Computed values

1. Gd3ScO6 [Cmc21, #36]: hybrid DFT (HSE06) (remark: without scattering by spins) κ_ph(300 K) along a from HSE06 Boltzmann transport calculations 3.01 W/m·K, lattice thermal conductivity along the b axis at 300 K from the Boltzmann transport equation with HSE06 2.81 W/m·K, κ_L along c at 300 K (HSE06, phonon BTE) 4.19 W/m·K, average isotopically pure lattice thermal conductivity at 300 K (BTE, HSE06) 3.34 W/m·K, κ_L along the highest-κ_L direction (BTE, HSE06, 300 K) 4.19 W/m·K
2. GdAgTe2 [P-421m, #113]: DFT (r2SCAN) average volume per atom 30.5 Å^3/atom
3. Al2Si2O7 [C2/c, #15]: DFT (r2SCAN) largest principal value of the r2SCAN BTE lattice thermal conductivity tensor at 300 K 24.08 W/m·K, increase in κ_L from natural abundance to isotopically pure at 300 K in r2SCAN 0.27 %
4. beta-LaSc3(BO3)4 [R32, #155], temperature: 300: r²SCAN+U r2SCAN+U Boltzmann-transport lattice thermal conductivity κ_l along the highest-κ direction at 300 K 2.84 W/m·K, κ_l,avg (300 K, isotopically pure, BTE, r²SCAN+U) 2.84 W/m·K, 4-phonon to total scattering rate ratio τ_4ph⁻¹/τ_tot⁻¹ for heat-carrying modes (phonon BTE, r2SCAN+U, 300 K) 27.5 %, mean free path at which the normalized cumulative κ_ph reaches 0.5 at 300 K in r²SCAN+U BTE calculations 5.0 nm, κ_L along a at 300 K (BTE, r2SCAN+U) 2.84 W/m·K, lattice contribution to the thermal conductivity along b at 300 K (Peierls–Boltzmann equation, r2SCAN with a Hubbard U correction) 2.84 W/m·K; vs measured: LaSc3(BO3)4 (monoclinic, C2/c): thermal conductivity = 3.2 W/(m K) (single crystal, 300 K, undoped)
5. Mn4FeAl5 [P4/mmm, #123], (103)-oriented surface: DFT (r2SCAN) surface energy 1.72 J m-2
6. Fe11Co5 [P4/mmm]: DFT (r2SCAN) formation energy per atom -0.15 eV per atom
7. Bi12WO20 [I23]: DFT (r2SCAN) width of the spectral range with hyperbolic behavior 0.00 eV, CIE 1976 a,b chroma 9, L* colour parameter 41, a* -4, CIELAB b* -8, minimum principal-axis plasma energy ħω_p,min 1.54 eV
8. TiW4 [C2/m, #12]: DFT (r2SCAN) average volume per atom 15.9 Å^3/atom